Simulation summary

[HSE06+SOC] In0.125Al0.3125Ga0.5625As/Ge heterostructure, (110) orientation, at the in-plane lattice constant of Ge: valence band step from the second layer to the first layer = -0.691 eV, computed band gap Eg of the first layer = 1.58 eV, computed band gap Eg of the second layer = 0.716 eV